First-principles data

We ran B2GP-PLYP-D3(BJ)//ωB97X-D3(BJ) on the reaction ReH2(g) + e⁻ → ReH⁻(g) + H(g) (remark: not checked against measurements; a ground state's spin is unsure) and found that its thermochemical reaction threshold ΔE(0 K) is 1.77 eV.
When the band of the O-H stretch of OH bonded to two Al (the higher in wavenumber of 2 such; 2 modes per cell) at the reacting site before the step O-H* + O-HfCl3* → (O)2HfCl2* + HCl (earlier: HfCl4 binds at O-H and loses Cl as HCl) on surface-hydroxylated α-Al2O3(0001) with bridge-bonded OH at an areal density of 15.3 nm⁻² (slab model with a cell area of 1.4 nm²) is calculated with r²SCAN+rVV10, the mean bond length ⟨r⟩ of the stretching bonds is 0.958 Å and the interatomic force constant along the bond axis, from the Cartesian Hessian is 51.1 eV/Å².